First-principles data

[scalar-relativistic r2SCAN] an isolated pair of neutral P and Cl atoms, lowest electronic state found: ε_HOMO(R = 1 Å) = -3.29 eV, ε_HOMO(R = 1.1 Å) = -3.43 eV, ε_HOMO(R = 1.2 Å) = -3.66 eV, ε_HOMO(R = 1.3 Å) = -3.93 eV, ε_HOMO(R = 1.4 Å) = -4.23 eV, ε_HOMO(R = 1.5 Å) = -4.54 eV
[scalar-relativistic r2SCAN] an isolated pair of neutral Sr and Sn atoms, lowest electronic state found: ε_HOMO(R = 0.3 Å) = -3.55 eV, ε_HOMO(R = 0.35 Å) = -3.81 eV, ε_HOMO(R = 0.4 Å) = -3.66 eV, ε_HOMO(R = 0.45 Å) = -3.61 eV, ε_HOMO(R = 0.5 Å) = -3.66 eV, ε_HOMO(R = 0.6 Å) = -4.21 eV
[scalar-relativistic r2SCAN] neutral Cl atom interacting with a neutral Co atom in vacuum, lowest electronic state found: ε_HOMO(R = 1.8 Å) = -4.74 eV
[scalar-relativistic r2SCAN] neutral Nb atom interacting with a neutral Os atom in vacuum, lowest electronic state found: ε_HOMO(R = 0.8 Å) = -3.34 eV, ε_HOMO(R = 0.9 Å) = -3.36 eV, ε_HOMO(R = 1 Å) = -3.26 eV, ε_HOMO(R = 1.1 Å) = -3.21 eV, ε_HOMO(R = 1.2 Å) = -3.33 eV, ε_HOMO(R = 1.3 Å) = -3.39 eV
[scalar-relativistic r2SCAN] neutral Y atom interacting with a neutral Ag atom in vacuum, lowest electronic state found: ε_HOMO(R = 0.7 Å) = -3.72 eV, ε_HOMO(R = 0.8 Å) = -3.78 eV, ε_HOMO(R = 0.9 Å) = -3.66 eV, ε_HOMO(R = 1 Å) = -3.67 eV, ε_HOMO(R = 1.1 Å) = -3.66 eV, ε_HOMO(R = 1.2 Å) = -3.63 eV
[scalar-relativistic r2SCAN] neutral In atom interacting with a neutral Ba atom in vacuum, lowest electronic state found: ε_HOMO(R = 2.4 Å) = -2.93 eV, ε_HOMO(R = 2.6 Å) = -3.03 eV, ε_HOMO(R = 2.8 Å) = -3.15 eV
[scalar-relativistic r2SCAN] an isolated pair of neutral P and S atoms, lowest electronic state found: ε_HOMO(R = 0.9 Å) = -2.38 eV, ε_HOMO(R = 1 Å) = -2.47 eV, ε_HOMO(R = 1.1 Å) = -2.57 eV, ε_HOMO(R = 1.2 Å) = -2.77 eV, ε_HOMO(R = 1.3 Å) = -3.03 eV, ε_HOMO(R = 1.4 Å) = -3.33 eV
[scalar-relativistic r2SCAN] an isolated pair of neutral P and Te atoms, lowest electronic state found: ε_HOMO(R = 2 Å) = -4.36 eV, ε_HOMO(R = 2.2 Å) = -4.78 eV